Simulation summary

1. Cu2TlSe2O10 (C2/m), +1.5% (001) biaxial strain: PBEsol (remark: doubtful) strain normal to the (001) plane -1.667 %
2. YBiSbO4Br (I4/mmm), -0.75% (001) biaxial strain: PBEsol strain normal to the (001) plane 0.668 %
3. ordered CdTe0.5Se0.5 (P-4m2), -3% (001) biaxial strain: PBE strain normal to the (001) plane 3.937 %
4. ordered W0.5Mo0.5O3 (P4/n), +0.5% (001) biaxial strain: PBE strain normal to the (001) plane -0.219 %
5. Sr2BiAsO6 (I4/m), -4.5% (001) biaxial strain: PBE strain normal to the (001) plane 3.626 %
6. ordered Hf0.25Zr0.75O2 (P-4m2), +1.5% (001) biaxial strain: PBE strain normal to the (001) plane -0.563 %
7. K2MgH4 (I4/mmm), +3.6% (001) biaxial strain: PBEsol strain normal to the (001) plane -1.825 %
8. Nb2SiC (P4/mmm), +2% (001) biaxial strain: PBE strain normal to the (001) plane -0.676 %
9. SnZr2CGe2 (I-4m2), -1.5% (001) biaxial strain: r²SCAN strain normal to the (001) plane 2.217 %
10. MgSn5O6 (P4mm), -0.8% (001) biaxial strain: r2SCAN+D3(BJ) strain normal to the (001) plane 0.729 %
11. Zr3GeO8 (I-42m), +0.8% (001) biaxial strain: PBEsol strain normal to the (001) plane -0.534 %
12. tetragonal ZrO2, +1% (001) biaxial strain: PBE strain normal to the (001) plane -0.391 %